Computed values

formula	method	remark	result
melt-quenched amorphous Si$_{0.7}$B$_{0.3}$O$_{1.85}$	r2SCAN with HSE06's shift	a learned potential made the glass	computed Tauc gap energy E$_T$ 8.36 eV; n (λ = 633 nm) 1.465
amorphous As27Sb20Si8Se45	r2SCAN with HSE06's shift	a learned potential made the glass; this method failed a lab check: Tauc gap, between like materials	computed Tauc gap energy E$_T$ 1.25 eV